DFT results

Task: estimate the r2SCAN+D3(BJ) result for Zn5Cu4 (I4/mmm) (at 12 GPa).
Answer: average DOS within approximately ±0.2 eV of the Fermi level 0.192 states/eV per atom

Task: estimate the rev-vdW-DF2 result for cupric sulfide (CuS) (F-43m).
Answer: average DOS within approximately ±0.2 eV of the Fermi level 0.833 states/eV per atom and Fermi velocity averaged over the Fermi surface 4.866 10⁵ m/s

Q: What does DFT-HSE06 give for GaMn3Hf2 (R-3m) (under biaxial strain of -0.5% in the (0001) plane)?
A: The average DOS within approximately ±0.2 eV of the Fermi level is 0.457 states/eV per atom, the strain-induced change in total energy is 0.914 meV/atom and the mean biaxial stress (tension positive) is -2.039 GPa.

Task: estimate the HISS result for Ti3WZn2 (P4/mmm) (on the lattice of Ti3WAl2).
Answer: average DOS within approximately ±0.2 eV of the Fermi level 0.536 states/eV per atom

Task: estimate the DFT-HSE06 result for Sc2SeS (R3m).
Answer: average DOS within approximately ±0.2 eV of the Fermi level 0.132 states/eV per atom

Task: estimate the rev-vdW-DF2 result for MgCuO2 (Cmme) (+1.5% uniaxial strain along [010]).
Answer: average DOS within approximately ±0.2 eV of the Fermi level 0.254 states/eV per atom

Q: What does LDA (VWN) give for diiron silicide (Fe2Si) (P-3m1)?
A: The average DOS within approximately ±0.2 eV of the Fermi level is 0.649 states/eV per atom, the spin polarization around the Fermi energy is 40.62 % and the largest local spin magnetic moment μ_spin is 2.438 μ_B.

Q: What does DFT-HSE06 give for tricopper silicide (Cu3Si) (P63/mmc)?
A: The average DOS within approximately ±0.2 eV of the Fermi level is 0.237 states/eV per atom.

Q: What does optB88-vdW give for TaGe (I41/amd)?
A: The average DOS within approximately ±0.2 eV of the Fermi level is 0.780 states/eV per atom and the Fermi velocity averaged over the Fermi surface is 4.457 10⁵ m/s.

Task: estimate the rSCAN result for ZnLaN (P42/mmc) (at the lattice parameters of LaNiN).
Answer: average DOS within approximately ±0.2 eV of the Fermi level 0.653 states/eV per atom

Task: estimate the HISS result for Cu4Si (Im-3m).
Answer: average DOS within approximately ±0.2 eV of the Fermi level 0.115 states/eV per atom

Task: estimate the DFT (LDA) result for AgPd2W (P4/mmm).
Answer: average DOS within approximately ±0.2 eV of the Fermi level 0.479 states/eV per atom and Fermi velocity averaged over the Fermi surface 5.473 10⁵ m/s

Q: What does DFT-r2SCAN give for Mn3Ge (I4/mmm) (under biaxial strain of +1% in the (100) plane) (remark: not the ground state)?
A: The average DOS within approximately ±0.2 eV of the Fermi level is 0.647 states/eV per atom, the Fermi velocity averaged over the Fermi surface is 3.518 10⁵ m/s, the spin polarization around the Fermi energy is -30.94 %, the largest local spin magnetic moment μ_spin is 3.486 μ_B, the strain-induced change in total energy is 37.44 meV/atom and the mean biaxial stress (tension positive) is -6.026 GPa.
As measured, unstrained Mn3Ge (D0_22, I4/mmm) has an ordered moment of 3.4 μB (for Mn, 298 K, composition Mn3.4Ge, site I).

Q: What does DFT-PBEsol give for ZnCuTiMg (F-43m) (under biaxial strain of +1% in the (110) plane)?
A: The average DOS within approximately ±0.2 eV of the Fermi level is 0.537 states/eV per atom, the Fermi velocity averaged over the Fermi surface is 4.099 10⁵ m/s, the strain-induced change in total energy is 2.054 meV/atom and the mean biaxial stress (tension positive) is 2.148 GPa.

Q: What does v2-sregTM give for Ga2In2As3Sb (R3m)?
A: The average DOS within approximately ±0.2 eV of the Fermi level is 0.029 states/eV per atom.

Q: What does TM give for WV4Ta (F-43m)?
A: The average DOS within approximately ±0.2 eV of the Fermi level is 0.352 states/eV per atom.

Task: estimate the DFT (LDA) result for NiZr3O (Cmcm) (+2% (001) biaxial strain, out-of-plane dimension fixed).
Answer: average DOS within approximately ±0.2 eV of the Fermi level 0.747 states/eV per atom

Q: What does DFT-PBEsol give for AgLiTe (P-6m2)?
A: The average DOS within approximately ±0.2 eV of the Fermi level is 0.070 states/eV per atom.

Q: What does DFT-r2SCAN give for TiHfSe2Te2 (P3m1) (+2% (0001) biaxial strain, out-of-plane dimension fixed)?
A: The average DOS within approximately ±0.2 eV of the Fermi level is 0.237 states/eV per atom.

Q: What does DFT-HSE06 give for CuZr2Sb3 (P-4m2)?
A: The average DOS within approximately ±0.2 eV of the Fermi level is 0.283 states/eV per atom.

Task: estimate the MN15-L result for Al2PdIr2FeTi2 (P-4m2) (under biaxial strain of -2% in the (001) plane).
Answer: average DOS within approximately ±0.2 eV of the Fermi level 0.433 states/eV per atom, spin polarization around the Fermi energy 4.70 % and largest local spin magnetic moment μ_spin 2.355 μ_B

Q: What does HISS+SOC give for Zr2TaS6 (P-3m1) (at the lattice parameters of TaZr2Se6)?
A: The average DOS within approximately ±0.2 eV of the Fermi level is 0.237 states/eV per atom.

Task: estimate the DFT-HSE06 result for Al2Ta3Zr (Fmm2).
Answer: average DOS within approximately ±0.2 eV of the Fermi level 0.383 states/eV per atom

Task: estimate the r2SCAN+SOC result for AgCu (Pmmn) (at the lattice parameters of AuAg).
Answer: average DOS within approximately ±0.2 eV of the Fermi level 0.284 states/eV per atom and Fermi velocity averaged over the Fermi surface 10.91 10⁵ m/s